Simulation summary

crystal	symmetry	system	method	remark	surface energy [J/m²]
Ti2CuAl4	R3m	(11-20) surface, 7.0 Å film	EAM (force field)	-	1.25
Sc4Pt2AgZn	R-3m	(11-20)-oriented surface, 4.7 Å slab	HISS	doubtful: it includes the strain energy of another functional's geometry	1.23
Cu2ZnGeS2Se2	Pmn21	(110) surface, 10.0 Å film	DFT (r2SCAN)	-	0.30
VPd5	Cmmm	(010)-oriented surface, 11.4 Å slab	r2SCAN+rVV10	doubtful: it includes the strain energy of another functional's geometry	1.85
Sc3Rh2Al	P4/mmm	(110)-oriented surface, 6.8 Å slab	HISS	doubtful: it includes the strain energy of another functional's geometry	1.69
FeCo5Al6	Cmmm	(010)-oriented surface, 18.0 Å slab	DFT (r2SCAN)	-	2.62
YRhPdZn	F-43m	(110)-oriented surface, 6.8 Å slab	r2SCAN+D3(BJ)-ATM	-	1.40
LiCl2	P-1	(100)-oriented surface, 7.0 Å slab	BLYP+D3	doubtful: it includes the strain energy of another functional's geometry	0.22
calcium iridate	Cmcm	(110)-oriented surface, 6.0 Å slab	DFT-PBEsol	-	1.39
Pb3CdSeTe3	Amm2	(010)-oriented surface, 22.0 Å slab	hybrid DFT (HSE06)	doubtful: the cell's symmetry or starting geometry may have kept it from a lower structure	0.35
NbCu2	P6/mmm	(11-20) surface, 6.4 Å film	DFT (r2SCAN)	-	2.35
CaMn4Ge6	I-42m	(001) surface, 8.7 Å film	MACE-MPA-0 (machine-learned potential)	-	1.17
CoNbGe2	P4/nmm	(100)-oriented surface, 12.9 Å slab	hybrid DFT (HSE06)	doubtful: it includes the strain energy of another functional's geometry	2.04
AuCu3-type YbIn3	-	(111)-oriented surface, 13.2 Å slab	r2SCAN+SOC	-	0.77
LiSbS	P2_1/m	(100)-oriented surface, 8.8 Å slab	DFT-PBEsol	-	0.30
CaPdAlSi2	I-4m2	(100)-oriented surface, 6.1 Å slab	DFT (LDA)	doubtful: it includes the strain energy of another functional's geometry	1.36
Y4N3	I4/mmm	(100)-oriented surface, 4.9 Å slab	DFT (r2SCAN)	-	1.00
CaLa4N4	I4/m	(101)-oriented surface, 8.9 Å slab	hybrid DFT (HSE06)	doubtful: it includes the strain energy of another functional's geometry	0.62
TaNbCo	Fmmm	(110) surface, 8.5 Å film	r2SCAN+rVV10	doubtful: it includes the strain energy of another functional's geometry	3.19
PuGe3	Pm-3m	(111)-oriented surface, 4.8 Å slab	DFT-PBEsol	not the ground state	1.11
InAl4AsSb4	R3m	(11-20)-oriented surface, 6.5 Å slab	hybrid DFT (HSE06)	-	0.58
Sr2AuN	R-3m	(11-20)-oriented surface, 7.6 Å slab	vdW-DF2	doubtful: it includes the strain energy of another functional's geometry	0.68
LaPd2GaGe	P4/nmm	(100)-oriented surface, 4.3 Å slab	hybrid DFT (HSE06)	doubtful: it includes the strain energy of another functional's geometry	1.17
Zr5RuCo4	P4/mmm	(110)-oriented surface, 9.0 Å slab	hybrid DFT (HSE06)	doubtful: it includes the strain energy of another functional's geometry	2.17